Calculated properties

When a 2-atom Cu cluster on the bare m-HfO2(-111) surface (lowest form found, unreacted with the surface) is calculated with DFT (PBEsol) (remark: the same calculation in r2SCAN+rVV10 missed its lab check), the energy released per atom when isolated adatoms aggregate into the cluster (positive if exothermic) is 0.96 eV, the energy to remove one atom from the cluster as an isolated adatom is 1.92 eV, the E/atom above the bulk metal is 1.65 eV and the cluster binding energy per atom with respect to atoms in vacuum (> 0 if bound) is 2.43 eV.